First-principles data

| compound | space group | system | method | calculated largest eigenvalue gap in the neighborhood of the Fermi level [eV] | calculated HOMO-LUMO gap [eV] |
|---|---|---|---|---|---|
| zirconium orthogermanate (ZrGeO4) | #88 | Te_Ge defect, 1 in 4 | HSE06 | 3.673 | 3.673 |